{"formula": "Au2CdIn2", "sg": "P6_3/mmc, no. 194", "xc": "r2SCAN", "shear modulus μ [GPa]": 12, "modulus of elasticity in tension [GPa]": 34}
{"formula": "Ag8Zn4In", "sg": "C2/m, no. 12", "xc": "r2SCAN", "shear modulus μ [GPa]": 21, "modulus of elasticity in tension [GPa]": 58}